[r2SCAN] Pt2Sc5As (I4/mcm): C_abs/V of a small sphere in water (400–700 nm) = 18 μm²/μm³, C_abs/V of a small sphere in water (700–1350 nm) = 6.0 μm²/μm³
[r2SCAN] CuRhY2 (Amm2): C_abs/V of a small sphere in water (400–700 nm) = 18 μm²/μm³, C_abs/V of a small sphere in water (700–1350 nm) = 5.7 μm²/μm³
[r2SCAN+rVV10] Au3Ba3As2 (Cmcm): C_abs/V of a small sphere in water (400–700 nm) = 16 μm²/μm³, C_abs/V of a small sphere in water (700–1350 nm) = 3.9 μm²/μm³
[r2SCAN] SnHf3B (Cmcm): C_abs/V of a small sphere in water (400–700 nm) = 15 μm²/μm³, C_abs/V of a small sphere in water (700–1350 nm) = 6.5 μm²/μm³